Computed values

Formula; Space group; Method; Theoretical band gap [eV]; experiment
YAG (YAG); Ia-3d; B3LYP; 6.61; optical gap = 6.4 eV (garnet, single crystal)